DFT results

| Crystal | Space group | Functional | Result |
|---|---|---|---|
| monoclinic Po1 Se3 Si2 | Cm | r2SCAN+rVV10 | average volume per atom 30.7 Å³/atom |
| tetragonal Bi2 Ca1 K2 Mg1 | P-4m2 | r2SCAN+rVV10 | DOS effective mass md* of the conduction band 0.13 m_e; effective density of states for electrons at T = 300 K 1.2e+18 cm^-3; energy of the next conduction band above the lowest one 0.90 eV; mh* 1.5 m_e; mdh* 9.5 m_e; valence band effective density of states Nv at 300 K 7.3e+20 cm^-3 |
| orthorhombic Hf1 Y5 Zn6 | Immm | r2SCAN | occupation n_4d per Y atom 2.5; DOS-weighted average of E − EF over occupied Y 4d states -1.77 eV; occupation n_5d per Hf atom 3.5; DOS-weighted average of E − EF over occupied Hf 5d states -1.69 eV; occupation n_3d per Zn atom 9.9; DOS-weighted average of E − EF over occupied Zn 3d states -7.21 eV |
| tetragonal Ni2 Tc1 U1 | P4/mmm | r2SCAN | formation enthalpy -0.23 eV atom⁻¹ |
| tetragonal As1 La5 Si2 | I4/mcm | r2SCAN | bulk elastic modulus 55 GPa |
| monoclinic Al3 Au2 Ca1 | C2/m | r2SCAN | occupation n_5d per Au atom 9.6; DOS-weighted average of E − EF over occupied Au 5d states -5.70 eV; occupation n_3p per Al atom 2.5; DOS-weighted average of E − EF over occupied Al 3p states -3.53 eV |
| orthorhombic Gd5 La3 O12 | I2_12_12_1 | r2SCAN | net magnetization 0.35 μ_B/atom |
| cubic Ag3 F12 Li4 Na1 | Im-3 | r2SCAN | calculated energy band gap 0.00 eV |